Computed values

- ordered In0.5Al0.5P0.875As0.125 (space group Pm), neutral missing aluminum atom (VAl) (site 4 of 4), 32-atom cell: GGA-PBEsol mean outward relaxation of the nearest neighbours around the defect -0.218 Å, largest host-atom relaxation distance 0.402 Å
- La4SbSe2S (space group Imma), neutral missing lanthanum atom (VLa) (next to 2 S, 1 Sb and 3 Se), 32-atom cell: r²SCAN mean outward relaxation of the nearest neighbours around the defect 0.045 Å, largest host-atom relaxation distance 0.144 Å
- Sr4Au5Ge3 (space group Cm), neutral Au vacancy (site 1 of 5), 36-atom cell: r²SCAN mean outward relaxation of the nearest neighbours around the defect -0.022 Å, largest host-atom relaxation distance 0.175 Å
- Sb3Se2 (space group R-3m), neutral missing antimony atom (VSb) (3-fold site), 35-atom cell: r²SCAN+D3(BJ) mean outward relaxation of the nearest neighbours around the defect 0.168 Å, largest host-atom relaxation distance 0.485 Å
- SrLa2P2N6 (space group P-1), neutral P vacancy, 33-atom cell: r²SCAN mean outward relaxation of the nearest neighbours around the defect -0.161 Å, largest host-atom relaxation distance 2.073 Å
- W3VS5Se3 (space group Pm), neutral missing selenium atom (Va_{Se}) (site 1 of 3), 24-atom cell: r²SCAN+rVV10 mean outward relaxation of the nearest neighbours around the defect -0.061 Å, largest host-atom relaxation distance 0.092 Å
- Pd3Al (space group I4/mcm), neutral missing aluminum atom (VAl), 32-atom cell: r²SCAN mean outward relaxation of the nearest neighbours around the defect -0.018 Å, largest host-atom relaxation distance 0.085 Å
- HfSeTe (space group P1), neutral Hf vacancy (site 1 of 5), 30-atom cell: r²SCAN+D3(BJ) (remark: doubtful: the cell, or its vacuum, may be too small for this result) mean outward relaxation of the nearest neighbours around the defect 0.079 Å, largest host-atom relaxation distance 0.693 Å
- Mn2Rh9Cu (space group P4/mmm), neutral manganese antisite on the copper site (MnCu), 48-atom cell: r²SCAN mean outward relaxation of the nearest neighbours around the defect 0.015 Å, largest host-atom relaxation distance 0.019 Å
- Zr6PdTe2 (space group P31m), neutral Zr vacancy (12-fold site), 27-atom cell: r²SCAN mean outward relaxation of the nearest neighbours around the defect -0.038 Å, largest host-atom relaxation distance 0.229 Å
- Ag4Al7 (space group P1), neutral aluminum antisite on the silver site (AlAg) (site 3 of 4), 33-atom cell: r²SCAN mean outward relaxation of the nearest neighbours around the defect -0.013 Å, largest host-atom relaxation distance 0.059 Å
- TiRu2Al (space group P4/mmm), neutral Ru vacancy, 32-atom cell: r²SCAN mean outward relaxation of the nearest neighbours around the defect -0.008 Å, largest host-atom relaxation distance 0.051 Å